First-principles data

Within DFT-PBEsol, Y6In3O2(101) (space group I4/mmm) (film thickness 9.1 Å) is found to have a work function of 2.77 eV.
Within DFT-PBEsol, FeNi6(11-20) (space group R-3) (film thickness 9.8 Å) is found to have a work function of 4.74 eV.